First-principles data

At the DFT (PBEsol) level, anatase-type O2Sn shows a structural energy difference relative to the P6222 form of -413.2 meV per atom.